DFT-HSE06 gives SrAgAsO4 (Cmcm) a magnetic moment of 0.00 μB per atom.
DFT-r2SCAN gives Ni4ZnAl2Ge (I4/mmm) a bulk modulus of 177 GPa.